DFT results

At the Boltzmann equation in the hybrid HSE06, with Sr's mass set to 7 level, α-NaFeO2-type SrHfN2 in R-3m (temperature: 300, mass of: Sr, mass: 7.0) shows a relative coherence contribution to the lattice thermal conductivity at 300 K (BTE, HSE06, mass of one element modified) of 5.47 %, a four-phonon scattering fraction for heat-carrying phonons at 300 K (BTE, HSE06, one element's mass changed) of 13.4 %, a MFP above which phonons carry half of the heat at 300 K (HSE06 Boltzmann transport, mass of one element altered) of 14.1 nm, a HSE06 phonon BTE thermal conductivity in the a direction at 300 K with a modified mass for one atomic species of 8.55 W/(m·K), a lattice thermal conductivity along the b axis at 300 K from the Boltzmann transport equation in HSE06 with the atomic mass of one element changed of 8.55 W/(m·K) and a HSE06 phonon thermal conductivity in the c direction at 300 K from the Boltzmann transport equation with the mass of one atomic species changed of 6.77 W/(m·K).